First-principles data

Formula  Symmetry  Case  Method  Result
Li2HgGeS3Se  Cm, monoclinic  -  PET-OMAD-S (machine-learned potential)  Voigt–Reuss–Hill shear modulus 16.16 GPa; VRH Young's modulus 42.72 GPa; Voigt-Reuss-Hill Poisson ratio ν_VRH 0.322; longitudinal wave speed cL in a polycrystal 3.721 km s⁻¹; transverse sound velocity vt of the polycrystalline aggregate 1.907 km s⁻¹; Debye temperature ΘD from the average sound velocity 228.4 K
sodium aluminum iron oxide Na2AlFeO4  P2/m, monoclinic  -  MACE-MPA-0 (machine-learned potential)  incompressibility 118 GPa
Ir-Pt-Cu-Al compound IrPtCu2Al2  Fmm2, orthorhombic  -  DFT-PBEsol  average volume per atom 14.1 Å^3/atom
Ba-La-Ag compound Ba3LaAg4  R-3m, rhombohedral  -  PET-OMAD-S (machine-learned potential)  incompressibility 31 GPa
Sc3Ni2Hg  P4/mmm  -  DFT-HSE06  computed VBM–CBM gap 0.00 eV
Sr2HFBr2  P-4m2, tetragonal  -  DFT-PBEsol  lowest optical phonon frequency at Γ (imaginary shown as negative) 89.34 1/cm; mean clamped-ion dielectric constant 3.711; orientationally averaged refractive index in the long-wavelength limit 1.926; optical anisotropy Δn (ne − no) 0.003
La6BiSbS6  Cm  -  DFT-r2SCAN  orientationally averaged effective hole mass (harmonic average) 0.448 m_e
Mg-Ti-Zn compound MgTiZn  P4/nmm, tetragonal  -  DFT-HSE06  average volume per atom 17.7 Å^3/atom
Sr-Ca-Pt-Pd compound SrCa3Pt2Pd  R-3m, rhombohedral  R-3m site ordering, fraction of unlike pairs = 50%  PET-OMat-S (machine-learned potential)  E − E(R3m order, 50% unlike pairs) 0.084 meV/atom
sodium strontium antimonide NaSrSb  P63/mmc, hexagonal  -0.5% [1-100] uniaxial strain  PET-MAD-S 1.6 (machine-learned potential)  average volume per atom 31.7 Å^3/atom
YScAlIn3Te6  C2, monoclinic  C2 site ordering, fraction of unlike pairs = 40%  DFT-HSE06  computed VBM–CBM gap 0.00 eV
Y-Zr-Rh compound Y3ZrRh4  P4/mmm, tetragonal  +1% biaxial strain parallel to (001)  DFT-r2SCAN  a-axis length 3.383 Å; c-axis lattice parameter 13.73 Å; mass density 8.128 g/cm^3; ⟨dNN⟩ 2.901 Å; min. Y–1NN distance 2.938 Å; first-shell Y bond distance (max.) 3.466 Å